crystal & symmetry & system & theory & calculated E$_g$ [eV] \\
\hline
HgCdSe2 & R3m & - & HSE06 hybrid DFT & 0.45 \\
orthorhombic rubidium lithium iodide (Rb$_3$Li$_2$I$_5$) & Immm & - & B3PW91 & 4.90 \\
GaAl3N3P & Cm & -3% biaxial strain in the (010) plane & DFT-LDA & 0.40 \\
trigonal yttrium scandium gold germanide (YScAu$_2$Ge$_2$) & P3m1 & +1.6% biaxial strain in the (0001) plane, other dimensions held & DFT (PBEsol) & 0.00 \\
cubic Hf$_3$SiO$_8$ & P-43m & on the lattice of Hf3GeO8 & DD-RSH-CAM & 7.03 \\
Ni2Pt2Al & C2/m & - & vdW-DF-C09 & 0.00 \\
TaS2 & R-3m & -2.4% uniaxial strain along [1-100] & HSE06+D3(BJ) & 0.00 \\
tetragonal gold zinc chloride (Au$_2$ZnCl$_4$) & I-42m & - & HSE06 hybrid DFT & 2.35 \\